{"compound": "CuZr2S4", "space_group": "Fd-3m", "system": "(1 1 0) facet, outermost layer half a layer of ZrS2, subsurface CuZrS2", "method": "r2SCAN", "work function [eV]": 4.0}
{"compound": "Ni31Si12", "space_group": "P321", "system": "(0001) surface, ending in 3 Ni over Ni", "method": "r2SCAN", "work function [eV]": 4.5}
{"compound": "YAuSi", "space_group": "P63/mmc", "system": "(0001) facet, outermost layer AuSi, subsurface Y", "method": "r2SCAN", "work function [eV]": 5.1}
{"compound": "C15 NbBe2", "system": "(1 1 0) facet, outermost layer Be, subsurface NbBe", "method": "r2SCAN", "work function [eV]": 4.7}
{"compound": "NiSi", "space_group": "Pmmn", "system": "(0 0 1) facet, outermost layer Ni, subsurface Si", "expt.": "NiSi (Pnma): work function 4.84 eV", "method": "r2SCAN", "work function [eV]": 4.1}
{"compound": "Y2Rh3Ge5", "space_group": "Ibam", "system": "(1 1 0) facet, outermost layer RhGe, subsurface 2 Ge", "method": "r2SCAN", "work function [eV]": 4.5}
{"compound": "covellite CuS", "space_group": "P63/mmc", "system": "(10-11) facet, outermost layer Cu (out of CuS2), subsurface S (out of CuS) and CuS", "method": "r2SCAN", "work function [eV]": 5.3}
{"compound": "cubic Laves phase NbCo2", "system": "(1 1 0) facet, outermost layer NbCo, subsurface Co", "method": "r2SCAN", "work function [eV]": 4.1}
{"compound": "La2NiGa10", "space_group": "I4/mmm", "system": "(101) surface, ending in Ga over Ga, Ga, Ga, Ga, Ga and Ga", "method": "r2SCAN", "work function [eV]": 4.6}
{"compound": "ScCr6Ge6", "space_group": "Amm2", "system": "(1 0 0) facet, outermost layer 2 Ge, subsurface Ge", "method": "r2SCAN", "work function [eV]": 5.0}
{"compound": "Ge3Se4", "space_group": "C2/m", "system": "(001) surface, ending in Se over Ge", "method": "r2SCAN", "work function [eV]": 5.3}
{"compound": "Y6Zn23", "space_group": "Fm-3m", "system": "(111) surface, ending in 3 Zn over 3 Y", "method": "r2SCAN", "work function [eV]": 3.6}